DFT results

compound  symmetry  functional  remark  formation energy [eV atom⁻¹]
monoclinic BaBiO₃  C2/m, no. 12  r²SCAN  -  -2.03
SiGe5C2  P3m1  optB88-vdW  -  0.98
VWO₅  I4mm, no. 107  r²SCAN  -  -2.25
MnFe₂  C2/m, no. 12  PET-OMat-S (machine-learned potential)  -  0.04
Zn₃SSe₂  Imm2, no. 44  LDA  -  -0.77
MgSnO₂  Amm2, no. 38  LDA  doubtful: it includes the strain energy of another functional's geometry  -1.94
InBSb₂  R3m, no. 160  GGA-PBEsol  -  0.43
TiWO5  I4mm  LDA  -  -2.73
NbSiC₂  P3m1, no. 156  GGA-PBEsol  -  0.02
Sr₃HfTi₂O₉  P-3m1, no. 164  LDA  -  -3.62
ZnGeN₂  P2₁/c, no. 14  GGA-PBE  doubtful: it includes the strain energy of another functional's geometry  -0.09
GeSn₂N₄  I-42d, no. 122  PET-MAD-S 1.6 (machine-learned potential)  -  0.10